Simulation summary

Task: estimate the r²SCAN+rVV10 result for one Cl2 molecule in low-density amorphous form of SiO2 (passing through a ring of 8 Si and 8 O at one periodic cell's bottleneck, centred 2.86 Å from the nearest atom of the undisturbed structure, closest contact 2.93 Å between Cl of the gas and O of the glass) (remark: the glass is a bond-switching model).
Answer: diffusion jump length λ 2.5 Å, net displacement of the most displaced host atom in the barrier-crossing event 0.2 Å, ΔE‡ for that one hop from the shallower to the deeper site (coarser settings) 0.06 eV and barrier height of that single hop above the lower of its two minima, at coarser numerical settings 0.33 eV